crystal & space group & case & method & remark & defect formation energy [eV] \\
\hline
rhombohedral In4Al3P7 & R3m, #160 & neutral phosphorus-on-aluminum antisite (site 2 of 3), 42-atom cell, from the pure elements & MACE-MPA-0+D3(BJ) (machine-learned potential) & - & 2.5 \\
trigonal In5AlP2As4 & P3m1, #156 & neutral arsenic vacancy defect (site 4 of 4), 48-atom cell, from the pure elements & PET-OMat-S (machine-learned potential) & - & 2.3 \\
tetragonal Au4Cu3 & I4/mmm, #139 & neutral copper vacancy defect (13-fold site), 35-atom cell, Cu-rich & DFT-r2SCAN & - & 0.6 \\
ScCrS3 & R-3 & neutral Sc vacancy, 30-atom cell, from the pure elements & DFT-HSE06 & - & 8.5 \\
HfRh6Ge3P & P-6m2 & neutral Hf-on-Ge antisite, 33-atom cell, from the pure elements & DFT-r2SCAN & - & 0.5 \\
trigonal YSc3Al2N6 & P-3m1, #164 & neutral nitrogen vacancy defect (next to 3 Al and 3 Y), 48-atom cell, from the pure elements & MACE-MPA-0 (machine-learned potential) & - & 2.8 \\
tetragonal LaCoAs2 & P4/nmm, #129 & neutral arsenic-on-cobalt antisite, 32-atom cell, from the pure elements & r²SCAN+rVV10 & doubtful: it includes the strain energy of another functional's geometry & 1.6 \\
tetragonal BaPtAl6 & P4/mmm, #123 & neutral platinum-on-aluminum antisite (5-fold site), 32-atom cell, from the pure elements & DFT-PBEsol & - & -1.8 \\